Simulation summary

We ran HSE06+D3(BJ)-ATM on a nanosheet of orthorhombic GaTeCl (Pnnm, #58) (2-layer-thick film) and found that its CBM depth below vacuum is 3.95 eV.